With RPBE on r²SCAN geometries, we obtain for Fe dissolved in WSi<sub>2</sub> (I4/mmm) (rich limits from the elemental reference phases or the onset of spontaneous vacancy formation, neglecting secondary compound phases) (remark: the same calculation in r2SCAN missed its lab check; may not be converged with the cell's size; this route is in doubt) a W-rich equilibrium activation enthalpy of diffusion via V_W, with its most stable site as the zero of energy of 9.15 eV and an activation energy for W-vacancy-mediated diffusion at equilibrium under Si-rich conditions, referenced to the most stable site of 8.24 eV.